Simulation summary

LDA run on Al2 O6 Sc1 Y1 (P-3m1), -1% isotropic strain within the (0001) plane finished: orientationally averaged effective hole mass (harmonic average) = 1.171 m₀